Computed values

With rev-vdW-DF2, we obtain for the band of the O-H stretch of hydrogen-bonded OH bonded to Hf and Si (one mode per cell) at the reacting site after the step Ge-O-H* + HfCl4 → Ge-O-HfCl3* + HCl (earlier: GeCl4 binds at O-H and loses Cl as HCl, then H2O replaces the grafted group's Cl with OH, releasing HCl (three times)) on hydroxylated α-cristobalite SiO2(101) (single silanols, 4.9 OH/nm²) (1.6 nm² surface cell) (remark: such values missed their lab check in r2SCAN+rVV10; the product may have lower forms) a band position (harmonic approximation) of 3163 cm-1.

With r2SCAN+rVV10, we obtain for the band of the skeletal bend at C bonded to three C and Pt (mixed with the rock of CH2 bonded to C and Ir; the 3rd highest in wavenumber of 3 such; one mode per cell) at the reacting site after the step Pt(MeCp)Me3 → C9H15Pt* + H* (Pt(MeCp)Me3 dissociates at a C-H bond of the ring's methyl) on bare (111)-oriented Ir (1.0 nm² surface cell) (remark: such values missed their lab check in r2SCAN+rVV10; the product may have lower forms) a band position (harmonic approximation) of 342 cm-1 and a ν̃_harm with H replaced by ²H of 299 cm-1.

With rev-vdW-DF2, we obtain for the band of the W-F stretch of F bonded to W (one mode per cell) at the reacting site after the step WF6 → WF5* + F* on bare Ru(0001) (1.0 nm² cell) (remark: such values missed their lab check in r2SCAN+rVV10; the product may have lower forms) a band position (harmonic approximation) of 655 cm-1.

With GGA-PBEsol, we obtain for the band of the Si-H stretch of SiH bonded to two Si and Sn (one mode per cell) at the reacting site after the step H* + H* → H2(g) (at neighbouring atoms of two dimers in one row (Si-H and Sn-H)) on H-covered Si(001)-2×1 (2.4 nm² cell) (remark: the product may have lower forms) a band position (harmonic approximation) of 2073 cm-1.

With r²SCAN, we obtain for the B_Si–P_Si pair in beta-Si3N4 (charge +1, C1 symmetry, local vibrational mode: the 2nd highest of 2 found about its light atoms, in a phonon gap) (remark: its lab check passed, but had no case like this; the defect has a further local mode, which wasn't calculated; may lie within the host's longitudinal optical band) a harmonic wavenumber ν̃ of 762 cm-1, a harmonic mode frequency ω (84-site supercell, Brillouin zone sampled at one point) of 762 cm-1, an ω_harm (defect B: ¹¹B → ¹⁰B) of 765 cm-1 and a harmonic wavenumber after ¹⁴N → ¹⁵N isotope substitution at an N site 1.65 Å from the defect P atom of 755 cm-1.

Calculations on the band of the umbrella of CH3 bonded to C (the higher in wavenumber of 2 such; 2 modes per cell) at the reacting site after the step Ru(dmbd)(CO)3 → Ru(dmbd)(CO)2* + CO* (dmbd = 2,3-dimethylbutadiene) on bare Mo(110) (1.1 nm² cell) with rev-vdW-DF2 (remark: such values missed their lab check in r2SCAN+rVV10; the product may have lower forms) yield an intensity-weighted mean harmonic frequency of 1360 cm-1.